First-principles data

W4ReMo3Sn4 (space group Amm2, no. 38) was studied in DFT-r2SCAN, where its density of states within about 0.4 eV of the Fermi energy equals 0.398 states/eV per atom and its mixing energy relative to WMoSn and WReSn in the I4/mmm structure equals -8.389 meV/atom. Within DFT-PBEsol, neutral interstitial O in Sr3Al2Hf3O12 (space group R3, no. 146) (relative to the pure elements, supercell of 40 atoms) (remark: doubtful: the cells may differ in a second way, such as a distortion that only some of them made, so their differences needn't come from the stated change) is found to have an E_f of 0.15 eV. Within DFT-r2SCAN, a neutral Ge interstitial in LaGa2Ge2 (space group P-3m1) (30-atom cell, from the pure elements) is found to have an E_f of 1.31 eV. Ba5Ta4O15 (space group P-3m1, no. 164) was studied in r2SCAN+rVV10 (remark: doubtful: it includes the strain energy of another functional's geometry), where its formation energy from the elements equals -3.42 eV per atom. Within HSE12, a thin film exposing the (101) face of Sr2YCu3O6 (around 11 Å in thickness, indices relative to the ordered structure's axes, outermost Cu exchanged for Au) (remark: doubtful: this k-mesh is coarse for a metal) is found to have an E_vac − EF of 5.26 eV. Within r2SCAN+SOC, the (001) surface of La2PdIn2 (space group C2/m) (11.3 Å film) is found to have an E_vac − EF of 3.69 eV. Ta3W2C5 (space group Immm, no. 71) was studied in MACE-MPA-0 (machine-learned potential) (remark: without LO-TO splitting), where its maximum zone-center phonon frequency (no LO-TO splitting) equals 603 1/cm. Within DFT-r2SCAN, the (010) surface of Ti2NbVO8 (space group Imm2) (9.8 Å film) is found to have a net magnetic moment μ of 0.17 μ_B/atom. A 2D slab of ordered PtS1.5Se0.5 was studied in WC, where its electron affinity (EA) equals 4.48 eV. Within DFT-PBEsol, TaSn2 (space group I4/mcm) is found to have a density of states within about 0.4 eV of the Fermi energy of 0.578 states/eV per atom. Ta substituting for Zr in ZrTiSe4 (space group P2/m) (1 in 4) was studied in vdW-DF (remark: doubtful: it includes the strain energy of another functional's geometry), where its energy of substitution equals 2.07 eV. Within DFT-HSE06, Ag substituting for Au in Au2Cu (space group I4/mmm) (1 in 18) is found to have an energy of substitution of 0.03 eV. the CoNi3Al3(010) surface (space group Imm2, no. 44) (8.8 Å thick film) was studied in MACE-MPA-0 (machine-learned potential), where its surface energy per unit area equals 1.97 J/m². Within DFT-HSE06, a N dopant on an O site (6-fold site) in Cs2CaCd2O4 (space group C2/m, no. 12) (1/12 substitution) is found to have a theoretical largest Eg near the Fermi energy of 2.110 eV, a theoretical gap between the highest occupied and lowest unoccupied levels of 2.110 eV, a total magnetic moment per cell of 1 Bohr magnetons and a maximum site-projected spin moment of 0.768 Bohr magnetons. Within DFT-PBEsol, Cs2Ni3S4 (space group Fmmm, no. 69) is found to have a theoretical energy gap of 0.83 eV. Within EAM (force field), Au6Cu5 (space group Immm, no. 71) is found to have a bulk modulus B of 131 GPa. Within MACE-MPA-0 (machine-learned potential), scandium niobate (space group Pnc2, no. 30) is found to have a volume per atom of 12.1 Å3/atom. Within DFT-r2SCAN, a W dopant on a Mn site (next to 7 Al and 5 Mn) in gamma2-Mn5Al8 (1/10 substitution) (remark: doubtful) is found to have a unit-cell parameter a of 12.90 Å, a c of 7.922 Å, an average nearest-neighbor distance at the 12-coordinate dopant site of 2.713 Å and a relative variation of the volume per atom of 2.034 %. Within vdW-DF-C09, a Ti dopant on a Ta site in TaAu4 (space group I4/mmm, no. 139) (1/5 substitution) is found to have a density of states within about 0.4 eV of the Fermi energy of 0.493 states/eV per atom. Within DFT-r2SCAN, B substituting for Ge in Sr3GeO5 (space group I4/mcm) (1 in 4) is found to have a unit-cell parameter a of 6.858 Å, a c of 10.96 Å, an average nearest-neighbor distance at the 4-coordinate dopant site of 1.514 Å and a relative variation of the volume per atom of -3.072 %. the SrMg2As2(10-11) surface (space group P-3m1, no. 164) (6.8 Å thick film) was studied in DFT-r2SCAN, where its ionisation energy equals 4.01 eV. Within DFT-HSE06, the LaRu(11-20) surface (space group P6_3/mmc, no. 194) (9.7 Å thick film) is found to have a theoretical energy gap of 0.00 eV. Ba6PtAs2 (space group P-1, no. 2) was studied in DFT-r2SCAN, where its unit-cell parameter a equals 4.716 Å, its lattice parameter b equals 9.623 Å and its c equals 10.76 Å. Within r2SCAN+D4, In2Se5 (space group C2/m) (remark: doubtful: it includes the strain energy of another functional's geometry) is found to have a formation energy from the elements of -0.43 eV per atom.